Compound	Symmetry	System	Method	E_vac − E_CBM [eV]
WSSe	Pnnm, #58	free-standing 2D crystal, 3-layer slab	r²SCAN+D3(BJ)	3.83